DFT results

| Compound | Space group | Functional | Remark | Mixing energy relative to Ga2Se3 and Ga2Te3 in the C2/m structure [meV/atom] |
|---|---|---|---|---|
| Ga2TeSe2 | Cm | LDA | doubtful: the cell and its end members may not have kept one structure | 14.69 |